Computed values

Crystal & Space group & System & Functional & Conduction band minimum below the vacuum level [eV] \\
\hline
Ge2Si2C & Cm & (010) surface, 7.2 Å film & DFT (PBEsol) & 4.75 \\